Computed values

Within r2SCAN-D4//ωB97X-D3(BJ), the gas-phase dissociative electron attachment e⁻ + CF3OCHF2 → CHF2O⁻ + CF3 (parent molecule: difluoromethyl trifluoromethyl ether) (remark: not checked against measurements) is found to have a minimum energy thermochemically required for the reaction at 0 K of 0.48 eV. Within PBEsol, rutile TiO2 ((001) film at -0.5% biaxial strain, space group P42/mnm, the ideal rutile cell's axes a ≤ b, single domain at 0 K and fixed strain) (remark: the same calculation in r2SCAN+rVV10 missed its lab check; functionals disagree over twofold along one direction; its symmetry isn't settled; undoped rutile TiO2 comes out much too soft) is found to have an average total (electronic + ionic) dielectric constant of 550, a static out-of-plane permittivity of 960, a static dielectric constant along a of 341, a static dielectric constant along b of 341 and a static dielectric constant along c of 960. An O atom (bonded to 2 In and 1 Ga at 1.95 to 2.27 Å) in amorphous multicomponent oxide with In, Ga and Zn cations in a mole ratio of 2:2:1 (defect-free, quenched sample 7) was studied in r2SCAN with semicore states (remark: such values missed their lab check; a learned potential made the glass), where its oxygen-17 quadrupolar coupling C_Q equals 3.38 MHz. The reaction Ni(CNCH3)* + 2 Cl* → Ni vacancy + NiCl2(CNCH3)(g) at a top Ni atom (originally bonded to 5 Cl) on NiCl2(10-14) (1.44 nm² cell) was studied in HSE06-D3(BJ)//r2SCAN+rVV10 (remark: not checked against measurements; another spin state is close in energy), where its E_des of the etch product equals 3.11 eV. Within scalar-relativistic PBE0, a pair of neutral K and In atoms in vacuum (lowest electronic state found, relative to the separate atoms) (remark: not checked against measurements) is found to have a pair interaction energy at an interatomic distance of 1.2 Å of 69.33 eV, a pair interaction energy at an interatomic distance of 1.3 Å of 48.23 eV, a pair interaction energy at an interatomic distance of 1.4 Å of 33.69 eV, a pair interaction energy at an interatomic distance of 1.5 Å of 23.66 eV, a pair interaction energy at an interatomic distance of 1.6 Å of 16.73 eV and a pair interaction energy at an interatomic distance of 1.8 Å of 8.547 eV. gaseous WO (name: tungsten monoxide) was studied in PBE0-D3(BJ)//ωB97X-D3(BJ) (remark: not checked against measurements; includes a large, rough spin-orbit shift; a ground state's spin is unsure), where its vertical electron affinity (VEA) equals 0.99 eV and its adiabatic electron affinity equals 1.05 eV. Within DD-r2SCAN, Hg on the Al site in α-Al2O3 (in its lowest form at each charge) (remark: not checked against measurements) is found to have a relaxation volume at charge -1, Fermi level at the top of the valence band of 14.0 Å^3, a charge-state -1 relaxation volume, Fermi level pinned to the conduction band edge of 6.0 Å^3, a rate of change of the formation energy with equibiaxial tensile strain in (001), charge -1, Fermi level at the top of the valence band of -552 meV/% and a first derivative of the defect formation energy with respect to tensile strain, [100] uniaxial stress, q = -1, Fermi level pinned at the top of the valence band of -195 meV/%. Within transition-state theory on rev-vdW-DF2//r2SCAN+rVV10, the reaction [C4H9S]* + MoCl5 → Cl* + [C4H9S]MoCl4 at a full inhibitor layer of butanethiol (bound by BuSH → C4H9S* + ½ H2; 5.6 per nm²), less one molecule per cell, on clean (100)-oriented TiN surface (1.78 nm² cell, gas at 10 Pa) (remark: not checked against measurements; from a constrained structure, not a true saddle; the adsorbed precursor is ionized, so this holds only at about one per cell; the reference layer relaxed to a lower form; the top may be a constrained point on the way into the layer; with estimated vibrations) is found to have an Arrhenius activation energy at 400 °C, relative to the adsorbed state of 0.92 eV and a log10[k(400 °C)/s⁻¹] for the adsorbed precursor state reacting of 5.3. Within transition-state theory on HSE06-D3(BJ)//r2SCAN+rVV10, the reaction [C4H10O3P]* + Ru(dmbd)(CO)3 → [C4H10O3P]Ru(dmbd)(CO)2* + CO (Ru(dmbd)(CO)3 = tricarbonyl(2,3-dimethylbutadiene)ruthenium) at a full inhibitor layer of butylphosphonic acid (bound by BuPO3H2 + OH* → PC4H10O3* + H2O; 3.4 per nm²), less one molecule per cell, on amorphous SiO2 with 4.1 OH per nm² (1.45 nm² cell, gas at 10 Pa) (remark: not checked against measurements; one patch of a glass that a learned potential made; the reference layer relaxed to a lower form; the slab has a lower form; with estimated vibrations) is found to have an Arrhenius desorption energy E_des of the gaseous product, T = 250 °C of 0.19 eV and a log10 k in s⁻¹ for the product desorption step at 250 °C of 11.3. The reaction P=O + HF → P(F)-OH of one molecule with one P=O bond in borophosphosilicate glass with three B and two P to 14 Si (modelled as Si28B6P4O75) (mean over 3 typical bonds) was studied in rev-vdW-DF2 on r2SCAN+rVV10 geometries (remark: the same calculation in r2SCAN+rVV10 missed its lab check on reaction energies; the glass is a bond-switching model), where its ΔE_rxn (vs. free molecule + empty glass, negative = favourable) equals -0.16 eV. Within PBE0-D3(BJ), the gas-phase reaction SiI3N(C(CH3)(NCH3))(CH3) → CH3NC(CH3)NCH2 + SiHI3 is found to have an imaginary frequency of the transition state (magnitude) of 522 cm⁻¹, a C-H bond length in the transition state (breaking bond) of 1.677 angstrom, a Si-N bond length in the transition state (breaking bond) of 2.965 angstrom and a forming Si-H bond distance at the TS of 1.538 angstrom. Within r2SCAN with HSE06 band edges + a hydrogenic model with r2SCAN's band mass, Ge on Ga's site in ZnInGaO4 (R3m) (remark: the host's gap may be too narrow; this method missed its lab check) is found to have a (+/0) donor level above the valence band of 3.00 eV and a (+/0) donor level below the conduction band of 0.03 eV.